Simulation summary

ReNbS₄, 2D sheet / SevenNet-0 (machine-learned potential) (remark: without LO-TO splitting) / highest zone-center phonon frequency 385 cm⁻¹
B2 ScMg in No. 221, +2% [110] uniaxial strain, lateral dimensions fixed / PET-MAD-S 1.6 (machine-learned potential) (remark: without LO-TO splitting) / highest zone-center phonon frequency 277 cm⁻¹
Mg3CdS3Se in Amm2 / PET-MAD-S 1.6 (machine-learned potential) (remark: without LO-TO splitting) / highest zone-center phonon frequency 335 cm⁻¹
Si₃Ge₂Sn in No. 156 / GFN1-xTB (tight binding) (remark: without LO-TO splitting) / highest zone-center phonon frequency 423 cm⁻¹